Simulation summary

PET-OMat-S (machine-learned potential) run on CoWP (Pnma), (001) surface plane, 13.4 Å film finished: surface energy per unit area = 2.32 J m-2
GGA-PBEsol run on BaSrO4 (Pmn21), (100) surface plane, 5.1 Å film finished: surface energy per unit area = 0.44 J m-2
revPBE run on Ga2AlNP2 (Imm2), (100) surface plane, 3.6 Å film (remark: doubtful: it includes the strain energy of another functional's geometry) finished: surface energy per unit area = 0.55 J m-2
r²SCAN run on NiAl5 (P2/m), (001) surface plane, 13.1 Å film (remark: doubtful: the cells may differ in a second way, such as a distortion that only some of them made, so their differences needn't come from the stated change) finished: surface energy per unit area = 0.91 J m-2
r²SCAN run on VMoN2 (P-3m1), (10-10) surface, 9.6 Å film finished: surface energy per unit area = 2.24 J m-2
r2SCAN+rVV10 run on LiOsO3 (R-3c), (11-20) surface, 5.1 Å film finished: surface energy per unit area = 1.62 J m-2
rigid-ion Morse (force field) run on MgZn5O6 (P31m), (10-10) surface, 9.7 Å film finished: surface energy per unit area = 1.28 J m-2
PET-MAD-S 1.6 (machine-learned potential) run on AuCd-type MoPt, (100) surface plane, 9.0 Å film finished: surface energy per unit area = 2.51 J m-2
GGA-PBE run on CdZn4Se5 (I-4m2), (100) surface, 6.2 Å film finished: surface energy per unit area = 0.33 J m-2
GGA-PBE run on nickel (Ni) (Fm-3m), (111) surface plane, 5.9 Å film (remark: doubtful: it includes the strain energy of another functional's geometry) finished: surface energy per unit area = 2.19 J m-2; vs observed: Ni (Fm-3m): mean surface energy 2.385 J/m² (high temperature, printed temperature unit doubtful)
PET-OMat-S (machine-learned potential) run on MnNiZn2 (P4/mmm), (110) surface plane, 5.6 Å film finished: surface energy per unit area = 1.51 J m-2
PBE+D3(BJ) run on GeSiCSn (P3m1), (11-20) surface plane, 5.6 Å film (remark: doubtful: it includes the strain energy of another functional's geometry) finished: surface energy per unit area = 1.16 J m-2
GGA-PBEsol run on Mg5ZnO6 (C2/m), (100) surface plane, 12.7 Å film finished: surface energy per unit area = 1.00 J m-2
PET-MAD-S 1.6 (machine-learned potential) run on Cs3RbBr2I2 (R-3m), (10-10) surface, 7.4 Å film finished: surface energy per unit area = 0.21 J m-2
WC run on BaSrSi4 (I-4m2), (100) surface plane, 4.5 Å film (remark: doubtful: it includes the strain energy of another functional's geometry) finished: surface energy per unit area = 0.93 J m-2
PET-MAD-S 1.6 (machine-learned potential) run on MoB (I41/amd), (110) surface, 5.5 Å film finished: surface energy per unit area = 2.84 J m-2
r²SCAN run on hexagonal tungsten mononitride (P-6m2), (11-20) surface plane, 8.5 Å film (remark: doubtful: it includes the strain energy of another functional's geometry) finished: surface energy per unit area = 1.88 J m-2
SevenNet-l3i5+D3(BJ) (machine-learned potential) run on HZO (HfZrO4) (I41/a), (110) surface plane, 5.4 Å film finished: surface energy per unit area = 1.88 J m-2
GGA-PBEsol run on HfZrC2 (R-3m), (10-10) surface plane, 5.7 Å film finished: surface energy per unit area = 4.04 J m-2
GGA-PBEsol run on InAlPSb (P3m1), (11-20) surface, 6.4 Å film finished: surface energy per unit area = 0.42 J m-2
GGA-PBEsol run on Rh2O3(II)-type indium(III) oxide, (100) surface plane, 11.9 Å film finished: surface energy per unit area = 1.16 J m-2
PET-OMAD-S (machine-learned potential) run on Na2MgSn (P63/mmc), (10-10) surface plane, 13.0 Å film finished: surface energy per unit area = 0.76 J m-2
PET-OMat-S (machine-learned potential) run on arsenopyrite (iron sulfarsenide), (010) surface plane, 11.2 Å film finished: surface energy per unit area = 1.04 J m-2
GGA-PBE run on GaAlAs2 (Pmc21), (010) surface, 13.8 Å film (remark: doubtful: it includes the strain energy of another functional's geometry) finished: surface energy per unit area = 0.65 J m-2
r2SCAN+SOC run on TaNbP2 (Pc), (010) surface plane, 14.1 Å film (remark: doubtful: it includes the strain energy of another functional's geometry) finished: surface energy per unit area = 2.32 J m-2
GGA-PBEsol run on sinoite (disilicon dinitride oxide), (010) surface plane, 8.3 Å film finished: surface energy per unit area = 2.17 J m-2
PET-OMAD-S (machine-learned potential) run on IrCoSi4 (P4/mmm), (101) surface plane, 12.8 Å film finished: surface energy per unit area = 1.29 J m-2
PET-OMat-S (machine-learned potential) run on cesium hexaiodotellurate (Cs2TeI6) (Fm-3m), (111) surface plane, 20.1 Å film finished: surface energy per unit area = 0.02 J m-2
MACE-MPA-0 (machine-learned potential) run on altaite (lead(II) telluride), (001) surface plane, 19.3 Å film finished: surface energy per unit area = 0.15 J m-2
SevenNet-l3i5 (machine-learned potential) run on karrooite (MgTi2O5) (Cmcm), (010) surface, 9.8 Å film finished: surface energy per unit area = 1.14 J m-2
PBE+D3(BJ) run on wurtzite InAs (P63mc), (11-20) surface, 6.5 Å film (remark: doubtful: it includes the strain energy of another functional's geometry) finished: surface energy per unit area = 0.61 J m-2; vs observed: InAs (F-43m): surface energy 0.43 J/m² (single crystal, (110) face, indentation)
MACE-MPA-0+D3(BJ) (machine-learned potential) run on InGa2Al2Sb5 (R3m), (11-20) surface plane, 8.9 Å film finished: surface energy per unit area = 0.64 J m-2